Simulation summary

C2(ads) → 2 C(ads) on Mo3Si(110) (Si termination) by r²SCAN+rVV10//rev-vdW-DF2 (remark: not checked against measurements) -> energy of reaction with all species adsorbed separately 1.55 eV
β-Si3N4(0001) with 6.0 NH2/nm² and 6.0 NH/nm², band of the antisymmetric N-H stretch of weakly hydrogen-bonded NH2 bonded to Si (5 modes per cell) at the reacting site before the step N-H* + Hf(NEtMe)4 → N-Hf(NEtMe)3* + HNEtMe, 1.5 nm² supercell by rev-vdW-DF2 (remark: such values missed their lab check in r2SCAN+rVV10) -> harmonic vibrational frequency (intensity-weighted average) 3491 cm^-1
clean Ru(0001) surface, surface Ru atom (bonded to 9 Ru, and to O and C of the adsorbate; level with the adsorbate-free surface's top heavy atom; one of 2 alike) beside the adsorbed product of the step Ru(dmbd)(CO)3 → Ru(dmbd)(CO)2* + CO* (dmbd = 2,3-dimethylbutadiene), adsorbed at an areal density of 0.99/nm² by RPBE ΔSCF on r²SCAN+rVV10 geometries (remark: its lab check passed, but had no case like this; the product may have lower forms) -> binding energy Eb of the ruthenium 3d5/2 level with respect to the Fermi energy after calibration to one experimental line 279.82 eV, EB(Ru 3d5/2) − EB(substrate Ru 3d5/2) -0.17 eV
cubic MgCu4In [F-43m, no. 216] by DFT (r2SCAN) (remark: not checked against measurements) -> ρλ at constant λ 8.60 ×10⁻¹⁶ Ω m²